Computed values

1. KGeO(PO4) (Pna21), V on Ge's site, site 4a at 0.13 0.5 0.56: HSE06 charge-state transition level (+1/0) referenced to the VBM 1.74 eV, donor ionization energy (+1/0) 3.90 eV, acceptor ionization energy (0/-1) 3.46 eV, charge-state transition level (0/-1) under the CBM 2.18 eV
2. LaCuS2 (P21/c), Mg on La's site, in the growth that favours it most: r²SCAN with HSE06 band edges defect formation energy ΔHD,q (q = +1, EF = EV) 1.43 eV, defect formation energy ΔHD,q (q = -1, EF = EV) 1.91 eV
3. (001) D022-Ga₃Ti surface (#139), terminated by TiGa over 2 Ga: r2SCAN electron work function 4.26 eV
4. (101) Hf₂InPt₂Sb surface (#122), terminated by HfSb over Pt, from the bulk band edges: HSE06 VBM depth below vacuum 4.36 eV
5. (010) Pt₂Si₂Y₃ surface (#63), terminated by 2 Y (out of Y₂Pt) over Pt (out of Y₂Pt) and 2 Si: r2SCAN γ_surf 1.48 J/m^2
6. AgK₂S₄Sb (#34), sulfur self-interstitial, at the defect's most favorable μ limit: r²SCAN+rVV10 with HSE06 band edges (remark: further charges may be stable) formation energy with the Fermi level at midgap 0.99 eV
7. sapphire (alumina), rhodium dopant on an aluminum site: r²SCAN with HSE06 band edges (remark: further charges may be stable) charge-state transition level (+3/+2) referenced to the VBM 0.23 eV, charge-state transition level (+3/+2) under the CBM 7.86 eV, charge-state transition level (+2/+1) referenced to the VBM 0.85 eV, charge-state transition level (+2/+1) under the CBM 7.25 eV, charge-state transition level (+1/0) referenced to the VBM 1.95 eV, donor ionization energy (+1/0) 6.15 eV
8. (311) AlNb₄Se₄Te₄ surface (#216), terminated by Nb over Se, Se (out of TeSe₂) and Nb, from the bulk band edges: HSE06 VBM depth below vacuum 4.60 eV